compound	system	theory	remark	segregation energy from a substitutional site in bulk Au (negative if bound) [eV]
Tl-doped Σ9 (221)[1-10] symmetric tilt grain boundary of fcc Au	one Au atom replaced by solute per 0.77 nm² of GB, 2.5 Å from the boundary plane	r²SCAN	this method missed its lab check	-0.33